Calculated properties

amorphous InGaZnO4 cooled from the melt at 270 K/ps, Zn atom (bonded to 3 O; to 4 O without the defect; 1.65 Å from the defect) at an O vacancy (charge 0; the missing O was bonded to 2 In and 2 Zn; nearest metals Zn at 1.7 Å, In at 1.9 Å, In at 2.1 Å, Zn at 2.6 Å and Zn at 3.2 Å) by LAK on r2SCAN geometries (remark: such values missed their lab check; a learned potential made the glass) -> ⁶⁷Zn NQCC (C_Q) 6.3 MHz
amorphous oxide with a metal composition of In:Ga:Zn = 1:3:2, Zn atom (bonded to 4 O at 1.88 to 2.07 Å), pristine, quenched model 1 by LAK on r2SCAN geometries (remark: such values missed their lab check; a learned potential made the glass) -> ⁶⁷Zn NQCC (C_Q) -22.6 MHz
amorphous oxide with a metal composition of In:Ga:Zn = 1:1:2, Zn atom (bonded to 4 O; 3.57 Å from the defect) at interstitial H (charge -1; as a hydroxyl; nearest metals Zn at 2.4 Å, Zn at 2.5 Å, In at 2.7 Å, Zn at 2.8 Å and Zn at 3.3 Å) by LAK on r2SCAN geometries (remark: such values missed their lab check; a learned potential made the glass; metals trap two of the electrons, and in HSE06 such forms are almost never as stable as charge +1; includes a lasting rearrangement of the glass) -> ⁶⁷Zn NQCC (C_Q) 18.1 MHz
amorphous Ga-Zn oxide (Ga:Zn = 1:1), Zn atom (bonded to 5 O at 1.93 to 2.40 Å), defect-free, quenched sample 1 by r2SCAN with semicore states (remark: such values missed their lab check; a learned potential made the glass; the sign means little, as η is near 1) -> ⁶⁷Zn NQCC (C_Q) 16.5 MHz
amorphous oxide with a metal composition of In:Ga:Zn = 5:1:6, Zn atom (bonded to 4 O at 1.93 to 2.02 Å), pristine, quenched model 2 by LAK on r2SCAN geometries (remark: such values missed their lab check; a learned potential made the glass) -> ⁶⁷Zn NQCC (C_Q) 18.8 MHz
amorphous In-Ga-Zn oxide (In:Ga:Zn = 2:1:2), Zn atom (with a share of the trapped electrons; neighbours O at 1.94, 2.01 and 2.03 Å; nearest metal In at 2.53 Å; 4.33 Å from the defect) at interstitial H (charge -1; as a hydroxyl; nearest metals Zn at 2.6 Å, In at 2.7 Å, In at 2.7 Å, Zn at 2.9 Å and In at 2.9 Å) by r²SCAN (remark: such values missed their lab check; a learned potential made the glass; it may ionize in a larger cell; metals trap two of the electrons, and in HSE06 such forms are almost never as stable as charge +1) -> ⁶⁷Zn NQCC (C_Q) 15.8 MHz, ηQ 0.41
amorphous In-Zn oxide (In:Zn = 1:1), Zn atom (bonded to 4 O at 1.93 to 2.02 Å) (the higher in coupling of 2 such), defect-free, quenched sample 1 by r2SCAN with semicore states (remark: such values missed their lab check; a learned potential made the glass) -> ⁶⁷Zn NQCC (C_Q) 15.5 MHz
amorphous ternary oxide containing gallium and zinc in a mole ratio of 1 to 2, Zn atom (bonded to 4 O; 3.51 Å from the defect) at an O vacancy (charge +2; the missing O was bonded to 2 Ga and 2 Zn; nearest metals Ga at 2.1 Å, Zn at 2.4 Å, Zn at 2.8 Å, Ga at 3.0 Å and Zn at 3.4 Å) by r²SCAN (remark: such values missed their lab check; a learned potential made the glass; includes a lasting rearrangement of the glass) -> ⁶⁷Zn NQCC (C_Q) 20.8 MHz, ηQ 0.31
amorphous oxide with a metal composition of In:Ga:Zn = 3:1:1, Zn atom (bonded to 4 O; 3.29 Å from the defect) at an O vacancy (charge 0; the missing O was bonded to 1 In and 3 Zn; nearest metals In at 1.2 Å, Zn at 2.0 Å, Zn at 2.4 Å, Zn at 2.8 Å and Zn at 3.3 Å) by LAK on r2SCAN geometries (remark: such values missed their lab check; a learned potential made the glass) -> ⁶⁷Zn NQCC (C_Q) -18.1 MHz
amorphous ternary oxide containing indium and zinc in a mole ratio of 1 to 3, Zn atom (bonded to 4 O at 1.94 to 2.02 Å), pristine, quenched model 2 by LAK on r2SCAN geometries (remark: such values missed their lab check; a learned potential made the glass) -> ⁶⁷Zn NQCC (C_Q) 14.0 MHz
amorphous In-Ga-Zn oxide (In:Ga:Zn = 1:3:6), Zn atom (bonded to 4 O at 1.95 to 2.01 Å), defect-free, quenched sample 1 by r²SCAN (remark: such values missed their lab check; a learned potential made the glass) -> ⁶⁷Zn NQCC (C_Q) 14.9 MHz, ηQ 0.77
amorphous In-Ga-Zn oxide (In:Ga:Zn = 2:1:1), Zn atom (bonded to 4 O; 3.80 Å from the defect) at interstitial H (charge -1; as H on metal; nearest metals Zn at 1.7 Å, In at 1.9 Å, In at 2.6 Å, Zn at 2.7 Å and In at 3.0 Å) by LAK on r2SCAN geometries (remark: such values missed their lab check; a learned potential made the glass; usually not the lowest form at this charge) -> ⁶⁷Zn NQCC (C_Q) 16.9 MHz